Calculated properties

Task: estimate the optB88-vdW result for ZnCoZrSc [F-43m].
Answer: DOS within ~0.4 eV of E_F 0.856 states/eV per atom

Q: What does r2SCAN+D3(BJ) give for In3GaSe3S [Pm]?
A: The unit-cell edge length a is 8.599 Å, the b is 3.911 Å, the unit-cell parameter c is 13.56 Å, the D_calc is 5.150 g/cm3, the avg. NN distance r_NN is 2.534 Å and the β (conventional cell) is 105.0 deg.

Q: What does DFT-r2SCAN give for the (110) surface of Ag4CuAl3 [P2/m] (9.8 Å film)?
A: The work function is 4.6 eV.

Q: What does DFT-r2SCAN give for a neutral Sb vacancy (V_Sb) (site 1 of 2) in Ga7PAs4Sb2 [C2] (28-atom supercell, referenced to the pure elements)?
A: The formation energy is 2.8 eV.

Q: What does DD-r2SCANH give for As-site Sn (Sn_As) in ordered Ga0.25Al0.75P0.5As0.5 [Amm2] (1 out of 8) (remark: doubtful)?
A: The computed largest energy gap near the Fermi level is 0.804 eV, the total spin moment per cell is 0.000 μB and the maximum spin magnetic moment on a single atom is 0.000 μB.

Q: What does rev-vdW-DF2 give for Al2AsBi [I-42d] (remark: doubtful: it includes the strain energy of another functional's geometry)?
A: The formation enthalpy is -0.2 eV per atom.

Q: What does r2SCAN+SOC give for the (010) surface of Ba2Se3 [P-1] (19.6 Å thick layer) (remark: doubtful: it includes the strain energy of another functional's geometry)?
A: The surface energy γ is 0.5 J/m^2.

Task: estimate the DFT-r2SCAN result for the neutral C interstitial (C_i) in ZnLa3O [Imma] (periodic cell with 30 atoms) (remark: doubtful: the cell, or its vacuum, may be too small for this result).
Answer: DOS within ~0.4 eV of E_F 0.667 states/eV per atom